First-principles data

According to r2SCAN+rVV10//rev-vdW-DF2, the decomposition of NbF5* to NbF4* + F* over silicon-terminated NbSi2(10-12) with preadsorbed chlorine (7.8 atoms/nm²) (1.53 nm² cell) (remark: the same calculation in rev-vdW-DF2 missed its lab check on clean surfaces' barriers; the layer has a lower arrangement that the search missed; the surface itself rearranges; counts from the reactant's rearranged layer; any barrier to entering the layer is left out) has an energy of the activated complex relative to the reactant in the gas phase of -0.34 eV.
According to r2SCAN on HSE06 geometries, the point defect Ir_{Ga} in wurtzite gallium(III) nitride (charge -1, spin 3/2, about C3v symmetry, nucleus: Ga with 4 N at 1.90 to 1.96 Å, 3.19 Å from the atom with the most spin, mean of 6 alike) has a CQ(⁶⁹Ga) of -12.8 MHz and a net unpaired spin inside the atomic Voronoi polyhedron of 0.016 electrons.
At the HSE06 on r2SCAN geometries level, interstitial Ti at a vacancy Frank partial dislocation in Si (elemental silicon) in Fd-3m (Burgers vector 1/3⟨111⟩, line along ⟨110⟩, fault plane (111), core structure: 5/7 ring, with every atom fourfold, one defect per 15.4 Å of line) (remark: the same calculation in r2SCAN missed its lab check) shows a defect–dislocation binding energy at EF = EV + 0.17 eV, positive for attraction of 0.63 eV and a defect–dislocation binding energy at EF = EV + 0.92 eV, positive for attraction of 0.96 eV.
According to r2SCAN ΔSCF on r2SCAN+rVV10 geometries, a surface Hf atom (bonded to 5 O and F, and to C of the adsorbate; 3.3 Å below the adsorbate-free surface's top heavy atom) beside intact adsorbed GaMe3 on F-terminated amorphous HfO2 (6.7 F nm⁻²) (coverage 0.84 per nm²) (remark: its lab check passed, but had no case like this; one small patch, and a learned potential made the glass; the surface is metastable, as it has a lower form; its calibration, in a metal, may not carry over; less sure for a transition metal in a compound) has an EB(Hf 4f7/2) (adsorbate-free surface E_vac = 0, calibrated to one experimental line) of 22.66 eV.
At the one-shot HSE06 on r2SCAN+rVV10 orbitals and geometries level, an isolated slab with 6 metal-atom layers built from bulk antipolar Pbca Hf0.5Zr0.5O2 in the (100) orientation (indexed on a 10.0 × 5.2 × 5.1 Å cell, Hf and Zr in alternate planes, with 1 HF taken up on each face per 27 Å² cell) (remark: this method missed its lab check; sensitive to the arrangement of H; the k-mesh can miss a band edge) shows an IE from the bulk valence band edge (two-face mean) of 9.00 eV.
At the HSE06 on r2SCAN geometries level, an O atom (bonded to 2 In and 1 Zn; 3.02 Å from the defect) at an O vacancy with one H 3.9 Å away (charge -1; as H on metal; the missing O was bonded to 2 In and 1 Zn; the metals nearest to the vacant site are Ga at 1.1 Å, Zn at 1.8 Å, Zn at 2.0 Å, In at 3.3 Å and Zn at 3.4 Å) in amorphous In-Ga-Zn oxide (In:Ga:Zn = 3:1:1) (remark: such values missed their lab check; a learned potential made the glass; it may ionize in a larger cell; metals trap two of the electrons, and in HSE06 such forms are almost never as stable as charge +1; the sign means little, as η is near 1) shows a ¹⁷O quadrupole coupling constant (C_Q) of 4.99 MHz.
At the hybrid DFT (HSE06) level, the W interstitial embedded within the layer of free-standing monolayer WSi2N4 (remark: the same atoms are lower as another defect; not checked against measurements) shows a binding energy of the free neutral atom to the sheet (positive if bound) of -2.94 eV.
At the DFT-LDA level, cation-codoped polar orthorhombic ZrO2 containing Ge (6.25% of cation sites) and Sn (6.25% of cation sites) (stress-free, one quasi-random Zr28Ge2Sn2O64 cell, uniform polarization reversal with the polar and spacer layers swapping roles) (remark: the same calculation in r2SCAN+rVV10 missed its lab check; real films switch at far lower fields) shows an intrinsic coercive field from the maximum slope of the switching path, forward of 4.5 MV/cm and an intrinsic switching field from the maximum slope of the energy path, backward of 6.0 MV/cm.
At the rev-vdW-DF2 level, the band of the antisymmetric Si-C stretch of CH3 bonded to Si (mixed with the rock of CH3 bonded to Si; 3 modes per cell) on α-cristobalite SiO2(101) with a trimethylsiloxy grafting density of 2.4 nm⁻² and 2.4 OH groups per nm² (1.6 nm² cell) (remark: such values missed their lab check in r2SCAN+rVV10; one of several forms of this termination; less sure, as it couples to atoms that were held) shows an intensity-weighted harmonic frequency ΣI_iω_i/ΣI_i of 679 cm⁻¹.
According to DFT (PBEsol), substitutional Ge on the Ir site at the 1/2⟨110⟩ 60° dislocation in Ir (iridium) in Fm-3m (Burgers vector 1/2⟨110⟩, line along ⟨110⟩, glide plane (111), one defect per 8.1 Å of line) has a distance of the lowest-energy site from the dislocation core centre of 3.5 Å.
At the ωB97X-D3(BJ) level, the product complex of the gas-phase ligand exchange Zr(CH3)2F2 + Al(CH3)3 → Zr(CH3)3F + Al(CH3)2F (singlet) shows an Al-F internuclear distance for the bond formed in going from reactants to products of 1.81 Å and a Mayer bond order of the Al–F bond formed in the reaction of 0.59.
According to r2SCAN+rVV10, initially unpassivated niobium (110) surface with sulfur adsorbed to an areal density of 13.0 atoms/nm² (0.92 nm² cell) (remark: a rebuilt layer, which a real surface needn't reach) has an average Bader charge before modification on lifted surface Nb bonded to 1 added S of 0.10 e, a mean Bader charge of lifted surface Nb bonded to 1 S from the added atoms, after modification of 0.19 e, a pre-modification mean bond distance of intact back bonds to Nb for lifted surface Nb coordinated by 1 added S of 2.821 Å and a post-modification mean bond distance of intact back bonds to Nb for lifted surface Nb coordinated by 1 added S of 2.937 Å.
At the rev-vdW-DF2 level, one chromium atom adsorbed on a graphene sheet (remark: the same calculation in r2SCAN+rVV10 missed its lab check on metal adatoms) shows an adatom binding energy relative to the free atom (negative = bound) of -0.424 eV.
At the PBEsol on HSE06 geometries level, the (H_{i}–La_{Zr}) defect complex in zircon (ZrSiO4) (charge +1, spin 1/2, about C1 symmetry, nucleus: Si with 4 O at 1.60 to 1.68 Å, 1.68 Å from the atom with the most spin) (remark: this charge is never the stable one) shows a net unpaired spin inside the atomic Voronoi polyhedron of -0.004 electrons.
According to rev-vdW-DF2, the reaction SiH3CH3* → SiH2CH3* + H* on Si-terminated PtSi(011) (axes b < a < c) precovered with 3.8 CH2CHCH2 per nm² (1.58 nm² cell) has a r(Si···H) of the scissile bond in the transition structure of 1.66 Å, a magnitude of the imaginary vibrational wavenumber at the saddle point, slab kept rigid of 150 cm⁻¹, a net atomic Bader charges summed over the adsorbate in the transition state of 0.11 e and a ZPE difference between transition state and initial state of -0.02 eV.
According to HSEsol, the (Cl_{O}–Ca_{Ga}) defect complex in beta-gallia (in its lowest form at each charge) (remark: the supercell may bias an open shell's anisotropy; not checked against measurements) has a minimum eigenvalue of the elastic dipole tensor P(q = +1), electron chemical potential at the VBM (positive for a defect that expands the host) of 21.7 eV, an elastic dipole tensor, middle principal component, q = +1, EF at VBM, positive if the defect expands the lattice of 27.4 eV and a largest principal value of the elastic dipole tensor in charge state +1 with the Fermi level at the VBM (positive for lattice expansion) of 32.2 eV.
According to hybrid DFT (HSE06), Mn on B's site in cubic BAs in F-43m (net spin 3 μB at charge +1 and 4 μB at charge 0) (remark: may be a broken-symmetry spin state; such values missed their lab check) has an emission bandwidth at 0 K for electron capture by a center of charge +1 of 0.10 eV.
According to r2SCAN on r2SCAN+rVV10 geometries, 2H-MoS2:W (P63/mmc, [W] = 7.7×10²⁰ cm⁻³, 4.17% of Mo sites) (bulk layered crystal, periodic array of neutral dopants, at the undoped r2SCAN+rVV10 lattice, no spin-orbit coupling) (remark: not checked against measurements) has a dopant scattering strength for electrons 0.00 eV from the band edge at scattering vector 1.32 Å⁻¹, as rms matrix element times cell volume of 21 eV Å³.
According to RPBE//rev-vdW-DF2, the reaction MoO2(acac)2(g) + H2(g) → Mo(s) + 6 CO(g) + 4 CH4(g) (acac: acetylacetonate) (remark: this method missed its lab check, putting depositions too far uphill) has a ZPE-uncorrected reaction energy (electronic energies only) of 4.05 eV, a thermodynamic driving force as ΔG of reaction at 200 °C, each gas at 1 bar of -2.33 eV, a thermodynamic driving force as ΔG of reaction at 300 °C, each gas at 1 bar of -3.55 eV and a thermodynamic driving force as ΔG of reaction at 400 °C, each gas at 1 bar of -4.75 eV.
According to transition-state theory on RPBE with PBEsol's prefactor, a single Hf adatom at an A step (with a square microfacet) of Ru(0001) (remark: the same calculation in r2SCAN+rVV10 missed its lab check on barriers) has a per-path rate constant for interlayer hopping down the step at 25 °C of 0.35 s⁻¹, a per-path rate constant for interlayer hopping down the step at 100 °C of 120 s⁻¹, a per-path rate constant for interlayer hopping down the step at 250 °C of 100000 s⁻¹ and a per-path rate constant for interlayer hopping down the step at 400 °C of 4.2e+06 s⁻¹.
At the HSE06 on r2SCAN geometries level, a Ga atom (bonded to 5 O; 2.71 Å from the defect) at interstitial H (charge -1; as a hydroxyl; nearest metals Ga at 2.4 Å, Ga at 2.7 Å, Ga at 2.7 Å, In at 2.7 Å and In at 2.8 Å) in non-crystalline In–Ga–Zn oxide with [In]:[Ga]:[Zn] = 1:3:2 (remark: such values missed their lab check; a learned potential made the glass; metals trap two of the electrons, and in HSE06 such forms are almost never as stable as charge +1) shows a gallium-71 quadrupolar coupling C_Q of 11.4 MHz.
At the RPBE on r2SCAN geometries level, one impact of a neutral 25 eV Ar atom on initially bare TiN(100), after 11.2 exchanges per nm² of N for 2 O (incident along the normal, aimed at a point 0.1 Å from the highest Ti atom, on a line that passes 0.10 Å from Ti at the top and 1.69 Å from O 0.4 Å above the top, slab at 0 K, at the moment of the greatest force on the projectile) (remark: not checked against measurements; one trajectory, not a mean) shows an E_pot relative to the resting slab plus the isolated projectile of 16.42 eV.
At the r2SCAN+rVV10 level, a ferroelectric o-phase (Pca21) Hf0.5Zr0.5O2 (001) layer between two grounded Au (111) contacts (8 cation planes thick, ordered alloy, fcc Au strained to fit the film, abrupt single-domain model, polarization counted from cubic fluorite, polarized from bottom to top, with one O moved from the film's outermost layer into the electrode at the top interface, one per 79 Å², neutral cell, planes counted from the interface that the polarization points away from) (remark: not checked against measurements; an electrode reconstructed; the defect may be spread over several sites) shows a defect-induced band shift in cation layer 1 with respect to the Fermi level of -0.12 eV, a defect-induced band shift in cation layer 2 with respect to the Fermi level of -0.19 eV, a defect-induced band shift in cation layer 3 with respect to the Fermi level of -0.21 eV, a defect-induced band shift in cation layer 4 with respect to the Fermi level of -0.25 eV, a defect-induced band shift in cation layer 5 with respect to the Fermi level of -0.30 eV and a defect-induced band shift in cation layer 6 with respect to the Fermi level of -0.34 eV.
According to r2SCAN+rVV10, the band of the N-H stretch of weakly hydrogen-bonded NH bonded to two Si (one mode per cell) at the reacting site after the step N-H* + Ru(EtCp)(dmpd) → N-Ru(EtCp)* + Hdmpd (dmpd = 2,4-dimethylpentadienyl) on β-Si3N4(0001) with 6.0 NH2/nm² and 6.0 NH/nm² (1.5 nm² cell) (remark: the product may have lower forms) has an avg. bond length (stretching bonds) of 1.020 Å, a bond-parallel Cartesian force constant k∥ between the two bonded atoms of 38.3 eV/Å² and a length of the H···N hydrogen bond of 2.26 Å.
At the binary-encounter-Bethe (BEB) theory on G0W0 levels//ωB97X-D3(BJ) level, gaseous ZnBr2 (name: zinc dibromide) (remark: not checked against measurements) shows a σ_ion (total, electron impact, 100 eV) of 10.6 Å², a σ_ion (total, electron impact, 200 eV) of 8.39 Å², a σ_ion (total, electron impact, 500 eV) of 5.09 Å² and a σ_ion (total, electron impact, 1000 eV) of 3.18 Å².
According to harmonic transition-state theory on r2SCAN+rVV10//rev-vdW-DF2, the reaction Al(C2H5)(Cp)* → Al(C2H5)* + (Cp)* on Al/Sc-terminated Al3Sc(111) (remark: the same calculation in rev-vdW-DF2 missed its lab check on barriers) has a log₁₀ of the forward rate constant kf (s⁻¹) at 200 °C of 11.0, a log₁₀ of the forward rate constant kf (s⁻¹) at 300 °C of 11.2, a log₁₀ of the forward rate constant kf (s⁻¹) at 400 °C of 11.4 and a log10 of the reverse rate coefficient in s⁻¹ per surface site at 300 °C, for unit coverages of the reacting species of 3.0.
At the r2SCAN+rVV10 level, a single Au adatom on the Rh(100) surface (remark: this method missed its lab check on metal adatoms; the program warned about an electronic state) shows an adatom binding energy relative to the free atom (negative = bound) of -3.958 eV.
According to DFT (r2SCAN), interstitial H near the Al2O3/Ge(001) interface (0.0 Å into the amorphous Al2O3 from interface 2, the lower (001) face of Ge against Al2O3, bonded to 1 O at charge +1, bonded to 1 Ge at charge -1) (remark: one site in one model; one charge is only metastable; its depth differs with its charge; the same calculation in HSE06 missed its lab check) has a (+1/-1) charge transition level above the Ge VBM of 0.54 eV.
At the hybrid DFT (HSE06) level, the (Mg_{Ga}–Cd_{Ga}) defect complex in cubic gallium(III) phosphide (charge -1, spin 1/2, about Cs symmetry, nucleus: P with 3 Ga at 2.33 to 2.35 Å and 1 Mg at 2.48 Å, 3.89 Å from the atom with the most spin) shows a net unpaired spin inside the atomic Voronoi polyhedron of 0.076 electrons, a Ns↑ − Ns↓ in the atom's PAW sphere of 0.003 electrons and a site-projected net spin of p character (PAW sphere) of 0.047 electrons.
According to r2SCAN+rVV10, the etch step *GaBr + Br2(g) → *GaBr-Br + Br (on 1 As), where Br is shared with Ga (Br2 splitting its Br-Br bond; once the site has reacted with 1 Br2) on bare (110)-oriented GaAs substrate (1.35 nm² cell) (remark: its k-points omit Γ, so the gap may be too wide) has an E_HOMO − E_vac of the slab before reaction of -5.91 eV and a lowest unoccupied level of the slab relative to the vacuum level before reaction of -4.22 eV.
At the r2SCAN on HSE06 geometries level, B on In's site next to interstitial H in zinc-blende InP in F-43m (charge 0, spin 1/2, about C3v symmetry, nucleus: P with 1 H at 1.94 Å and 3 In at 2.54 Å, with the most spin) (remark: this charge is never the stable one; the isotropic part lacks core polarization) shows an A_iso(³¹P) of 510 MHz and a ³¹P anisotropic hyperfine coupling constant b (A∥ = a + 2b) of 186 MHz.
According to r2SCAN+rVV10 on rescaled r2SCAN geometries, interstitial bromine diffusion in Al3 Ru2 in I4/mmm (remark: not checked against measurements; the small cell strains the interstitial, raising its energy; the small cell strains the saddle, raising its energy; reaching this path from the most stable site may cost more) has an Em (3D diffusion, without ZPE) of 3.21 eV and an activation energy for three-dimensional migration including r2SCAN zero-point energy of 3.20 eV.